Calculated properties

formula & space group & theory & colour CIELAB (L*) & colour CIELAB (a*) & colour CIELAB (b*) & colour CIELAB (C*) \\
\hline
SrY$_{4}$Pd$_{5}$ & #123 & r2SCAN meta-GGA & 77 & 3 & 18 & 19 \\
Laves phase U$_{2}$Fe$_{3}$Ge & - & r2SCAN meta-GGA & 81 & 1 & 3 & 3 \\
Y6Sn2ON & Fm-3m & r2SCAN meta-GGA & 61 & 30 & -16 & 34 \\
Ti$_{2}$VB$_{6}$ & #191 & r2SCAN meta-GGA & 80 & 1 & 5 & 5 \\
ScIrCuSn & #216 & r2SCAN meta-GGA & 72 & 4 & -1 & 4 \\
CaIrInSn & Amm2 & r2SCAN meta-GGA & 73 & 3 & 2 & 4 \\
ScHf2Al2 & P4/mbm & r2SCAN meta-GGA & 72 & 3 & 5 & 5 \\
SrIrIn$_{3}$ & #74 & r2SCAN meta-GGA & 75 & 3 & -1 & 3 \\
BiSn4TeSe2 & P2/m & r2SCAN+rVV10 & 88 & 0.00 & -1 & 1 \\
Sr2Rh3CuZn4 & P-4m2 & r2SCAN meta-GGA & 80 & 0.00 & 5 & 5 \\
Ti$_{3}$Fe$_{4}$Zn & #123 & r2SCAN meta-GGA & 75 & -1 & 1 & 1 \\
DyPdZn & #189 & r2SCAN meta-GGA & 77 & 6 & 4 & 7 \\